Crystal	System	Method	Remark	Arrhenius parameter Ea for the rate constant from the adsorbed state at 250 °C [eV]	log10(k/s⁻¹) from the adsorbed state at 250 °C	log10(k_−1/s⁻¹) for the reverse step at 250 °C	Ea,des of the gaseous product at 250 °C (Arrhenius) [eV]	log10 k_des (k_des in s⁻¹) for the gaseous product at 250 °C	log10 of the reaction probability per surface collision at 250 °C
amorphous SiO2 with 4.1 OH per nm²	reaction O-H* + AlMe2(OiPr) → O-AlMe2* + iPrOH (AlMe2(OiPr) = isopropoxodimethylaluminium) at a full inhibitor layer of acetic acid (bound by AcOH + OH* → C2H3O2* + H2O; 3.4 per nm²), 1.45 nm² cell, gas at 10 Pa	transition-state theory on ωB97M-V//r²SCAN+rVV10	not checked against measurements; one patch of a glass that a learned potential made; the slab has a lower form; with estimated vibrations	0.87	4.6	5.4	0.47	12.5	-2.7